wurtsalt ZrZnN2 in No. 156, nitrogen monovacancy, Wyckoff 1c, x = 2/3, y = 1/3, z = 0.19 by r2SCAN with HSE06 band edges (remark: further charges may be stable) -> E(+3/+2) - E_VBM 0.75 eV, E_CBM - E(+3/+2) 2.46 eV, E(+2/+1) - E_VBM 0.87 eV, E_CBM - E(+2/+1) 2.34 eV, E(+1/0) - E_VBM 2.48 eV, E_CBM - E(+1/0) 0.72 eV